| Compound | Case | Theory | Remark | Distance from Zn to As (the 4 nearest As) [Å] |
|---|---|---|---|---|
| zinc-blende indium arsenide | Zn replacing In, in the q = -1 charge state | DFT-PBEsol | its small supercell probably lowers the symmetry | 2.48 |